Computed values

Crystal; Symmetry; Theory; Lowest ω_opt(Γ) (< 0 if imaginary) [cm-1]
ordered GaAs0.2Sb0.8; Cm; PET-MAD-S 1.6+D3(BJ) (machine-learned potential); 56.64